Crystal, Space group, System, Theory, Remark, Planar fault energy [mJ/m²]
Zr, P63/mmc, "I2 stacking fault on (0001), under 2% compressive biaxial strain in the plane", r²SCAN, not checked against measurements, 268